Computed values

| crystal | case | functional | remark | solute segregation energy, referenced to a substitutional site in bulk Ru (negative values favour segregation) [eV] |
|---|---|---|---|---|
| Cr at the (11-21)[1-100] symmetric tilt grain boundary in hcp Ru | substituting on the most open Ru site, one solute atom per 0.84 nm² | r²SCAN | this method missed its lab check | -0.24 |